Relaxed structures from a DFT study of Ti on Hf's site next to a vacancy of O in HfSiO4 (I41/amd)

They can include metastable forms, forms that only their symmetry keeps from distorting, and reference structures, such as a clean host or a free molecule. Many lattices were held, and may come from another functional. Learned potentials proposed many of the starting structures, and made any amorphous part.

A supercell with the defect (29 Hf, 119 O, 30 Si and 1 Ti atoms, charge -1, net moment 1 μB), relaxed in HSE06:
179
Lattice="9.8718 3.2906 8.9562 3.2906 -9.8718 -8.9562 -3.2906 9.8718 -8.9562" pbc="T T T"
O -0.007 0.442 -16.771
Si 0.002 1.63 -15.682
O 1.206 -1.648 -15.265
O 1.213 1.641 -14.589
Hf 3.297 1.64 -14.181
O 3.283 -0.43 -13.772
O -0.001 3.721 -13.102
Si 3.285 -1.647 -12.697
Hf 0.003 1.638 -12.701
O 2.073 -4.939 -12.277
O 2.08 1.641 -12.272
O 4.506 1.646 -12.274
O 2.065 -1.648 -11.62
O 4.495 -1.642 -11.607
Si 3.287 -4.946 -11.194
Si 3.299 1.643 -11.193
Hf -0.004 4.934 -11.195
O 0.004 0.425 -10.797
O 6.619 0.443 -10.76
O 0.007 2.853 -10.788
O 6.62 2.85 -10.76
O 3.29 -6.156 -10.11
O 3.286 -3.726 -10.118
O 3.297 0.429 -10.112
O 3.297 2.857 -10.111
Hf 3.291 -8.26 -9.679
Hf 3.287 -1.649 -9.707
Si 0.012 1.638 -9.709
Hf 3.294 4.936 -9.703
Si 6.79 1.647 -9.588
O 1.213 -1.648 -9.299
O 5.36 -1.645 -9.288
O -1.205 4.926 -9.297
O 1.219 4.932 -9.291
O 5.364 4.936 -9.286
O 5.368 -4.93 -8.622
O 1.227 1.638 -8.629
O 5.418 1.646 -8.615
O -1.211 8.225 -8.616
Hf 3.287 -4.946 -8.215
Si 6.578 -1.644 -8.211
Hf 3.327 1.644 -8.22
Si 0.003 4.931 -8.212
Si 6.581 4.937 -8.21
O 3.296 -7.006 -7.788
O 3.287 -2.861 -7.8
O 3.293 -0.432 -7.799
O 3.297 3.722 -7.797
O 3.291 6.15 -7.797
O 6.574 -2.856 -7.126
O 6.593 -0.429 -7.133
O 0.002 3.716 -7.131
O 6.597 3.722 -7.132
O 0.006 6.14 -7.127
O 6.574 6.15 -7.127
Hf 6.582 -4.935 -6.717
Si 3.29 -1.647 -6.718
Hf 0.007 1.641 -6.721
Hf 6.567 1.647 -6.729
Si 3.293 4.936 -6.716
Hf -0.048 8.226 -6.743
O 8.633 1.644 -6.4
O 2.073 -4.936 -6.308
O 4.503 -4.934 -6.306
O 2.079 1.647 -6.31
O 4.501 1.647 -6.302
O 2.064 8.232 -6.311
O 4.495 8.234 -6.302
O 8.657 -1.655 -5.637
O 2.077 -1.647 -5.636
O 4.506 -1.643 -5.639
O 2.079 4.934 -5.635
O 4.507 4.936 -5.636
O 8.66 4.943 -5.637
Si 9.832 1.642 -5.283
Si 3.288 -4.938 -5.227
Hf 6.584 -1.643 -5.224
Si 3.285 1.649 -5.224
Hf -0.004 4.937 -5.227
Hf 6.588 4.939 -5.222
Si 3.273 8.235 -5.225
O 6.579 -6.15 -4.813
O 6.583 -3.723 -4.811
O 0.006 0.433 -4.815
O 6.582 0.432 -4.812
O 0.002 2.858 -4.813
O 6.582 2.863 -4.812
O -0.005 7.007 -4.814
O 6.579 7.015 -4.812
O 9.826 0.434 -4.177
O 9.827 2.85 -4.178
O 3.291 -3.723 -4.147
O 9.873 -3.726 -4.146
O 3.289 0.433 -4.146
O 3.288 2.863 -4.143
O 3.282 7.018 -4.147
O 3.279 9.447 -4.138
Si 6.582 -4.938 -3.73
Hf 3.285 -1.645 -3.728
Hf 9.868 -1.649 -3.742
Si 0.001 1.645 -3.729
Si 6.575 1.648 -3.734
Hf 3.29 4.946 -3.729
Si 6.579 8.229 -3.727
O 1.215 -1.646 -3.314
O 5.366 -1.644 -3.322
O 7.79 -1.646 -3.321
O 1.211 4.932 -3.32
O 5.369 4.943 -3.319
O 7.796 4.942 -3.32
O 5.368 -4.937 -2.651
O 1.218 1.641 -2.653
O 5.362 1.648 -2.653
O 5.364 8.229 -2.652
O 7.798 8.232 -2.654
O 7.795 -4.941 -2.648
O 7.785 1.647 -2.648
Hf 9.862 1.642 -2.266
Hf 9.88 -4.962 -2.23
Si 6.577 -1.644 -2.238
Hf 3.286 1.646 -2.237
Si 6.583 4.947 -2.236
Hf 3.292 8.258 -2.232
O 3.291 -2.859 -1.833
O 9.863 -2.861 -1.832
O 3.29 -0.432 -1.832
O 9.868 -0.431 -1.839
O 3.294 3.729 -1.828
O 3.287 6.157 -1.831
O 6.579 -2.859 -1.159
O 6.578 -0.428 -1.158
O 6.582 3.727 -1.159
O 6.585 6.157 -1.152
O 6.572 10.299 -1.159
Si 9.865 -1.647 -0.753
Si 3.273 -1.646 -0.743
Hf 6.581 1.65 -0.743
Si 3.291 4.945 -0.748
Hf 6.58 8.259 -0.722
O 11.081 -4.918 -0.335
O 4.508 1.65 -0.334
O 8.659 1.645 -0.341
O 2.086 1.655 -0.34
O 4.497 8.212 -0.336
O 4.504 -1.645 0.324
O 8.652 -1.641 0.332
O 11.078 -1.644 0.331
O 4.504 4.942 0.336
O 8.668 4.927 0.33
Si 3.293 1.649 0.747
Si 9.873 1.644 0.74
Hf 6.586 4.943 0.745
Ti 6.583 11.516 0.723
Hf 6.565 -1.64 0.752
O 6.57 9.427 1.141
O 6.582 0.438 1.161
O 6.585 2.861 1.16
O 6.587 7.003 1.169
O 3.297 0.44 1.829
O 9.871 0.431 1.823
O 3.291 2.865 1.826
O 9.875 2.857 1.823
Hf 9.864 -1.643 2.238
Si 6.583 1.65 2.25
Si 6.579 8.24 2.23
O 5.368 4.93 2.653
O 7.798 4.928 2.652
O 7.8 1.647 3.325
O 5.366 1.651 3.324
O 7.792 8.228 3.321
Hf 9.868 1.645 3.739
Si 6.584 4.93 3.734
O 9.871 -0.433 4.141
O 6.581 3.718 4.82
Hf 6.59 1.647 5.279
O 8.673 1.645 5.631
O 8.658 4.934 6.304
Si 9.873 1.645 6.733
O 9.863 2.863 7.797
